| Formula | Symmetry | Case | Theory | Remark | Result |
|---|---|---|---|---|---|
| otherwise H-covered Si(110) | - | band of the bend of SiH bonded to three Si (4 modes per cell) at the reacting site after the step SiH3Cl(g) → SiH3* + Cl* (at two bonded surface atoms (bare Si and bare Si)), 1.3 nm² cell | GGA-PBEsol | not checked against measurements; the product may have lower forms; rough, from few k-points | per-cell infrared absorption intensity summed over x and y in the surface plane 1000 km/mol |
| polar orthorhombic (Pca21) HfO2 with Dy on 12.5% of the cation sites and compensating vacancies on 3.12% of the O sites | - | stress-free, one quasi-random Hf28Dy4O62 cell | HSE | not checked against measurements | mean high-frequency relative permittivity 4.30 |
| AlMe2(OiPr) adsorbed on bare Ti(0001) | - | coverage 0.84 per nm², intact | vdW-DF2 | at best metastable, as a reacted form is lower in r2SCAN+rVV10 | shortest O(adsorbate)-Ti(surface) bond length 2.00 Å |
| Al3Sc (scandium trialuminide) | #221 | freestanding (110) thin film (t = 0.43 nm), 3 atomic layers, both faces Al-terminated, 300 K, current along [001] | RPBE on rescaled r2SCAN geometries | not checked against measurements; functionals differ widely on its moments | width-normalized ballistic conductance at ΔEF = -0.2 eV 3.83 G₀/nm; width-normalized ballistic conductance at ΔEF = -0.1 eV 4.35 G₀/nm; width-normalized ballistic conductance at ΔEF = +0.1 eV 4.06 G₀/nm; width-normalized ballistic conductance at ΔEF = +0.2 eV 3.84 G₀/nm |
| bare W(110) surface | - | reaction Ti(NMe2)4 → Ti(NMe2)3* + NMe2* (Ti(NMe2)4 = tetrakis(dimethylamido)titanium), 1.13 nm² cell | r2SCAN+rVV10 | - | QTAIM charge of the reacting Ti atom at the transition state 1.77 e; QTAIM charge of the reacting N atom at the transition state -1.22 e |
| the reaction Al(C2H5)3Br* + TiBr3* → Al(C2H5)2Br* + Ti(C2H5)Br3* on Al-terminated Al3Ti(110) | - | - | harmonic transition-state theory on optB88-vdW//rev-vdW-DF2 | the same calculation in rev-vdW-DF2 missed its lab check on barriers; the program warned about an electronic state; the barrier may be too low, as DFT didn't follow the whole path; a reactant or product has no intact minimum | log10 of the site-normalized forward rate constant in s⁻¹ at unit coverages, 200 °C 7.4; log10 of the site-normalized forward rate constant in s⁻¹ at unit coverages, 300 °C 8.2; log10 of the site-normalized forward rate constant in s⁻¹ at unit coverages, 400 °C 8.7 |
| pristine Cu(100) | - | ordered monolayer of the phosphonic acid C2H7O3P (R-PO(OH)2 → RPO3H* + ½ H2, R = ethyl), 5.26 molecules per nm², 2 per cell | BEEF-vdW on rev-vdW-DF2 geometries | not checked against measurements | work function of the bare surface 4.74 eV |
| amorphous In-Ga-Zn oxide (In:Ga:Zn = 1:3:2) | - | O atom (bonded to 2 Ga and 1 Zn at 1.87 to 1.98 Å), defect-free, quenched sample 3 | r²SCAN | such values missed their lab check; a learned potential made the glass | C_Q(¹⁷O) 6.23 MHz; EFG asymmetry parameter η 0.65 |
| Pca2_1 HfO2 (001) slab in vacuum (6 cation layers) | - | polar axis c, with 2 × (O replaced by NH) on each face per 26 Å² cell, faces named by its polarization as cut | r2SCAN+rVV10 | not checked against measurements; the film left that phase as it relaxed, and what it became depends on the search | surface excess energy per unit area, averaged over the top and bottom surfaces and referenced to the crystal and free NH3 and H2O at 0 K 3.173 J m⁻²; formation energy relative to bulk monoclinic P21/c and gas-phase NH3 and H2O at 0 K 909.5 meV per cation |
| bare Si0.5Ge0.5(100), with buckled dimers (p(2×2)) versus amorphous SiO2 with 4.1 OH per nm² | - | initial uptake of B2H6 with no inhibitor, precursor at 10 Pa | transition-state theory on r2SCAN+rVV10 (no better than guessing on published processes) | this method missed its lab check on sticking probabilities; first steps on ideal surfaces, not a film's selectivity; one patch of a glass that a learned potential made; the limits are for a further step that takes 1 s or no time; the slab has a lower form; this approach missed its lab check on selectivity; uptake on bare SiGe may be too low | lower limit of log10 of the uptake-rate selectivity for bare SiGe over SiO2 at 400 °C 2.3; lower limit of log10 of the uptake-rate selectivity for bare SiGe over SiO2 at 500 °C 0.4; lower limit of log10 of the uptake-rate selectivity for bare SiGe over SiO2 at 600 °C -1.1; upper limit of log10(uptake rate on bare SiGe / uptake rate on SiO2) at 400 °C 6.0; upper limit of log10(uptake rate on bare SiGe / uptake rate on SiO2) at 500 °C 5.2; upper limit of log10(uptake rate on bare SiGe / uptake rate on SiO2) at 600 °C 4.6 |
| gas-phase oxidative addition WCp2 + HCl → WHCp2Cl | - | - | ωB97X-D3(BJ) | - | entropy change of the reaction at 298 K and 1 bar -170.6 J/(mol K); reaction zero-point energy change ΔE_ZPE 18.0 kJ/mol |
| boron-doped wurtzite AlN (4.17% of cation sites) | - | (0001) film at +2% biaxial strain, one quasi-random Al46B2N48 cell | r2SCAN+rVV10 | - | effective number of nearest neighbors of Al 4.0; mean bond length around Al 1.905 Å; effective number of nearest neighbors of B 3.9; mean bond length around B 1.680 Å; effective number of nearest neighbors of N 3.9; mean bond length around N 1.888 Å |
| lanthanum-doped wurtzite GaN (41.7% of cation sites) | - | stress-free, one quasi-random Ga28La20N48 cell | HSE | not checked against measurements | a 3.572 Å; cell length c 5.535 Å |
| isolated neutral N–I diatomic system | - | lowest electronic state found, relative to the separate atoms | scalar-relativistic LDA | not checked against measurements | energy relative to the separated atoms at R = 1.8 Å -3.067 eV; energy relative to the separated atoms at R = 2 Å -3.247 eV |
| a (100) superlattice of rutile TiO2 and GeO2 | - | 3 and 1 cation planes in turn, stress-free | LDA | not checked against measurements | energy with respect to 0.75 rutile TiO2 + 0.25 rutile GeO2 4.1 meV per formula unit |
| bare monoclinic ZrO2(-111) | - | C atom (in C3H8N; bonded to 3 H and N) of the adsorbed product of the step Hf(NEtMe)4 → Hf(NEtMe)3* + NEtMe*, coverage 0.75 per nm² | PBEsol ΔSCF on r2SCAN+rVV10 geometries | its lab check passed, but had no case like this; the product may have lower forms | C 1s BE (vs. E_vac of the adsorbate-free surface, one-point calibration to experiment) 290.07 eV |